Simulation summary

| Compound | Symmetry | Method | Result |
|---|---|---|---|
| β-germanium(IV) nitride | - | r2SCAN meta-GGA | highest zone-centre vibration of the computed cell 916.4 cm⁻¹ |
| orthorhombic AlGa2BN4 | Amm2, No. 38 | PET-MAD-S 1.6+D3(BJ) (machine-learned potential) | highest zone-centre vibration of the computed cell 853.7 cm⁻¹ |
| CuAu-ordered Ga2SbAs | P-4m2 | PET-OMat-S (machine-learned potential) | highest zone-centre vibration of the computed cell 230.6 cm⁻¹ |
| tetragonal ordered AcOBr0.25Cl0.75 | I4mm, No. 107 | r2SCAN meta-GGA | highest zone-centre vibration of the computed cell 490.6 cm⁻¹; energy of mixing from AcOCl and AcOBr in the P4/nmm structure 5.157 meV/atom |